1. Na5ReO6 (C2/m), T/K = 300: DFT (r2SCAN) κL,a 3.3 W m-1 K-1, b-direction phonon thermal conductivity kph 2.6 W m-1 K-1, LTC along the c-axis 2.9 W m-1 K-1
2. Ba3Mn2ZrO9 (P63/mmc), T/K = 600: r²SCAN+U phonon thermal conductivity 3.1 W m-1 K-1, lattice thermal conductivity without isotope scattering 3.1 W m-1 K-1, lattice thermal conductivity including grain-boundary scattering (100 nm grains) 2.5 W m-1 K-1, lattice contribution to the thermal diffusivity 1.1 mm²/s, CV 2.91 MJ/(m³ K), heat-capacity-weighted anharmonic linewidth-to-frequency ratio in percent 3.3